Formula; Case; Method; Remark; Isotropic ⁷³Ge hyperfine constant [MHz]; ⁷³Ge dipolar hyperfine constant T (A∥ = a_iso + 2T) [MHz]
germanium-I; V_Ge-H_i associate, at the measured lattice, charge -2, spin 1/2, about Cs symmetry, nucleus: Ge with 4 Ge at 2.45 to 2.49 Å, 4.31 Å from the atom with the most spin, mean of 2 alike; HSE; "probably depends on the cell's size; sensitive to the k-mesh; the isotropic part lacks core polarization"; -9.30; -2.17